DFT results

DD-r2SCAN predicts that a pair made of N-site F and the Ga vacancy in gallium(III) nitride (in its lowest form at each charge) (remark: the spin is unsure; not checked against measurements) has a trace of the relaxation volume tensor for q = +1, EF at the VBM of 5.4 Å3, a relaxation volume for q = +1, EF at the CBM of 11.4 Å3, a biaxial strain coefficient of the formation energy ((001) plane, tensile strain positive) in charge state +1, Fermi energy at the valence-band maximum of -147 meV/%, a dE_f/dε for uniaxial stress ∥ [100] (ε > 0 in tension, q = +1, EF = E_VBM, min. over orientations) of -58 meV/% and an upper limit over orientations of the formation energy vs. tensile strain slope, uniaxial stress along [100], charge +1, Fermi energy at the valence band edge of -32 meV/%. hybrid DFT (HSE06) gives a pair made of a substitutional Pt atom and a substitutional Zn atom in silicon (in its lowest form at each charge) a trace of the relaxation volume tensor for q = -1, EF at the VBM of 0.7 Å3, a relaxation volume for q = -1, EF at the CBM of 3.6 Å3, a lowest (most negative or least positive) strain derivative of the formation energy among defect orientations, (001) biaxial tension, charge state -1, Fermi level at the valence band maximum of -41 meV/%, a maximum dE_f/dε over defect orientations for biaxial tensile strain in the (001) plane, q = -1, EF at the VBM of 12 meV/%, a dE_f/dε for uniaxial stress ∥ [110] (ε > 0 in tension, q = -1, EF = E_VBM, min. over orientations) of -77 meV/% and an upper limit over orientations of the formation energy vs. tensile strain slope, uniaxial stress along [110], charge -1, Fermi energy at the valence band edge of 39 meV/%. DD-r2SCAN gives a pair made of Hf-site Ba and O-site S in monoclinic hafnium dioxide (in its lowest form at each charge) (remark: not checked against measurements) a trace of the relaxation volume tensor for q = -2, EF at the VBM of 22.7 Å3, a relaxation volume for q = -2, EF at the CBM of 20.2 Å3, a biaxial strain coefficient of the formation energy ((001) plane, tensile strain positive) in charge state -2, Fermi energy at the valence-band maximum of -689 meV/% and a dE^f/dε under [100] uniaxial tension, charge state -2, EF = EV of -198 meV/%. DFT (r2SCAN) gives a pair made of Ta-site vanadium and the Ta vacancy in theta-tantalum mononitride (in the lowest form on its migration path) (remark: not checked against measurements) an Ω_rel of -6.9 Å3, a local moment of the impurity atom of 0.9 Bohr magnetons and a difference in total spin moment between the defective and perfect supercells, M(defect) − M(perfect) of 1.6 Bohr magnetons. hybrid DFT (HSE06) gives a pair made of O-site C and Ga-site Fe in β-gallia (in its lowest form at each charge) (remark: not checked against measurements) a trace of the relaxation volume tensor for q = -1, EF at the VBM of 7.1 Å3 and a relaxation volume for q = -1, EF at the CBM of -0.3 Å3. hybrid DFT (HSE06) predicts that a pair made of Si-site As and Si-site Ga in 4H-silicon carbide (in its lowest form at each charge) (remark: not checked against measurements) has a defect relaxation volume for q = 0 of 6.2 Å3, a biaxial strain coefficient of the formation energy, (001) plane, tensile strain positive, charge state q = 0 of -160 meV/%, a strain sensitivity of the defect formation energy under [100] uniaxial tensile stress, signed minimum over orientations (q = 0) of -65 meV/% and a strain derivative of the defect formation energy for uniaxial stress along [100] (tensile strain positive), charge state 0, maximum over defect orientations of -63 meV/%. DD-r2SCAN gives a substitutional Zr atom in diamond (carbon) (in its lowest form at each charge) a trace of the relaxation volume tensor for q = +1, EF at the VBM of 15.9 Å3, a relaxation volume for q = +1, EF at the CBM of 16.7 Å3, a lowest (most negative or least positive) strain derivative of the formation energy among defect orientations, (001) biaxial tension, charge state +1, Fermi level at the valence band maximum of -851 meV/%, a maximum dE_f/dε over defect orientations for biaxial tensile strain in the (001) plane, q = +1, EF at the VBM of -819 meV/%, a dE_f/dε for uniaxial stress ∥ [110] (ε > 0 in tension, q = +1, EF = E_VBM, min. over orientations) of -588 meV/% and an upper limit over orientations of the formation energy vs. tensile strain slope, uniaxial stress along [110], charge +1, Fermi energy at the valence band edge of -254 meV/%. hybrid DFT (HSE06) predicts that Al-site Co in rhombohedral lanthanum aluminum oxide (R-3c) (in its lowest form at each charge) (remark: rough, as the host's stress is far from linear; not checked against measurements) has a defect relaxation volume for q = 0 of -0.2 Å3, a biaxial strain coefficient of the formation energy, (001) plane, tensile strain positive, charge state q = 0 of -3 meV/% and a strain coefficient of the formation energy for uniaxial stress along [100], tension positive, charge state q = 0 of -1 meV/%. hybrid DFT (HSE06) predicts that a pair made of Zr-site La and O-site N in zirconium orthosilicate (I4_1/amd) (in its lowest form at each charge) (remark: the spin is unsure; not checked against measurements) has a defect relaxation volume for q = 0 of 20.0 Å3. DFT-PBEsol predicts that the He interstitial in theta-aluminium oxide (in the lowest form on its migration path) (remark: not checked against measurements) has a defect relaxation volume for q = 0 of 4.7 Å3. DD-r2SCAN gives a pair made of Hf-site Sc and the O vacancy in HZO (Pc) (an ordered alloy, in its lowest form at each charge) (remark: not checked against measurements) a trace of the relaxation volume tensor for q = +1, EF at the VBM of 0.5 Å3, a relaxation volume for q = +1, EF at the CBM of 2.6 Å3, a biaxial strain coefficient of the formation energy ((001) plane, tensile strain positive) in charge state +1, Fermi energy at the valence-band maximum of 44 meV/% and a dE^f/dε under [100] uniaxial tension, charge state +1, EF = EV of 11 meV/%. DFT (r2SCAN) gives N trapped at a vacancy of C in W2C (P-31m) (the lowest of the inequivalent C sites, N next to 6 W) (remark: rough, from a coarse k-mesh) an Ω_rel of -0.9 Å3. DFT (r2SCAN) predicts that the P interstitial in cubic yttrium(III) oxide (Ia-3) (in the lowest form on its migration path) (remark: a rival form or path lies close; not checked against measurements) has a trace of the relaxation volume tensor for q = -1, EF at the VBM of 17.0 Å3 and a relaxation volume for q = -1, EF at the CBM of 12.6 Å3. DFT (r2SCAN) gives Al-site vanadium in aluminum nitride (in its lowest form at each charge) (remark: not checked against measurements) a defect relaxation volume for q = 0 of 3.5 Å3, a biaxial strain coefficient of the formation energy, (001) plane, tensile strain positive, charge state q = 0 of -100 meV/% and a strain coefficient of the formation energy for uniaxial stress along [100], tension positive, charge state q = 0 of -36 meV/%. DFT (r2SCAN) gives interstitial S in Al (Fm-3m) (most stable site, S next to 4 Al) (remark: rough, from a coarse k-mesh) an Ω_rel of 28.8 Å3. DFT (r2SCAN) gives C hopping between interstitial positions in rhenium (P6_3/mmc) (at the highest saddle for diffusion within the (001) plane, C next to 4 Re) (remark: rough, from a coarse k-mesh) an Ω_rel of 9.5 Å3. hybrid DFT (HSE06) predicts that a pair made of As-site O and Al-site Si in aluminum arsenide (in its lowest form at each charge) (remark: the pair may not be bound; not checked against measurements) has a trace of the relaxation volume tensor for q = +2, EF at the VBM of -6.9 Å3, a relaxation volume for q = +2, EF at the CBM of -13.6 Å3, a lowest (most negative or least positive) strain derivative of the formation energy among defect orientations, (001) biaxial tension, charge state +2, Fermi level at the valence band maximum of -6 meV/%, a maximum dE_f/dε over defect orientations for biaxial tensile strain in the (001) plane, q = +2, EF at the VBM of 114 meV/%, a dE_f/dε for uniaxial stress ∥ [110] (ε > 0 in tension, q = +2, EF = E_VBM, min. over orientations) of -14 meV/% and an upper limit over orientations of the formation energy vs. tensile strain slope, uniaxial stress along [110], charge +2, Fermi energy at the valence band edge of 112 meV/%. DFT (r2SCAN) gives B migration by the interstitial mechanism in ScAl (Pm-3m) (at the highest saddle for diffusion in three dimensions, B next to 3 Al and 2 Sc, host Al displaced off the lattice sites) (remark: rough, from a coarse k-mesh) an Ω_rel of 13.9 Å3. DFT (r2SCAN) predicts that a pair made of Si-site As and Si-site Sn in quartz (silicon dioxide) (P3_221) (in its lowest form at each charge) (remark: not checked against measurements) has a trace of the relaxation volume tensor for q = +1, EF at the VBM of 7.6 Å3, a relaxation volume for q = +1, EF at the CBM of 22.5 Å3, a biaxial strain coefficient of the formation energy ((001) plane, tensile strain positive) in charge state +1, Fermi energy at the valence-band maximum of -20 meV/%, a dE_f/dε for uniaxial stress ∥ [100] (ε > 0 in tension, q = +1, EF = E_VBM, min. over orientations) of -39 meV/% and an upper limit over orientations of the formation energy vs. tensile strain slope, uniaxial stress along [100], charge +1, Fermi energy at the valence band edge of 37 meV/%. DD-r2SCAN gives a pair made of In-site Ga and In-site Ga in bixbyite indium sesquioxide (Ia-3) (in its lowest form at each charge) (remark: not checked against measurements) a trace of the relaxation volume tensor for q = +1, EF at the VBM of -13.4 Å3 and a relaxation volume for q = +1, EF at the CBM of -7.7 Å3. DFT (r2SCAN) predicts that Ar hopping between interstitial positions in titanium aluminide (P4/mmm) (at the highest saddle for diffusion within the (001) plane, Ar next to 3 Al and 3 Ti, host Al displaced off the lattice sites) (remark: run without spin, though r2SCAN would give the crystal moments; rough, from a coarse k-mesh) has an Ω_rel of 27.7 Å3. DFT (r2SCAN) gives B migration by the interstitial mechanism in RuO2 (P42/mnm) (at the highest saddle for diffusion in three dimensions, B next to 4 O, host Ru displaced off the lattice sites) (remark: run without spin, though r2SCAN would give the crystal moments; rough, from a coarse k-mesh) an Ω_rel of 6.4 Å3. hybrid DFT (HSE06) predicts that a pair made of O-site C and Zr-site Ti in baddeleyite (zirconium oxide) (in its lowest form at each charge) (remark: not checked against measurements) has a trace of the relaxation volume tensor for q = +4, EF at the VBM of 8.7 Å3, a relaxation volume for q = +4, EF at the CBM of 6.4 Å3, a biaxial strain coefficient of the formation energy ((001) plane, tensile strain positive) in charge state +4, Fermi energy at the valence-band maximum of -58 meV/% and a dE^f/dε under [100] uniaxial tension, charge state +4, EF = EV of 70 meV/%. DFT (r2SCAN) predicts that F at a vacancy trap on the Zr sublattice of zirconium monocarbide (Fm-3m) (F next to 5 Zr and 2 C, host C displaced off the lattice sites) (remark: rough, from a coarse k-mesh) has an Ω_rel of 3.4 Å3.